DFT results

amorphous SiO₂ with 4.1 OH/nm², band of the O-H stretch of hydrogen-bonded OH bonded to Si (the lower in wavenumber of 2 such; one mode per cell) at the reacting site before the step O-H* + SiMe3(NMe2) → O-SiMe2(NMe2)* + CH4, lateral cell size 1.5 nm²; r²SCAN+rVV10 (remark: one small patch, and a learned potential made the glass); mean length of the stretching bonds 0.978 Å; Cartesian force constant between the bond's two atoms (along the bond) 41.0 eV/Å²; hydrogen-bond length from H to O 1.68 Å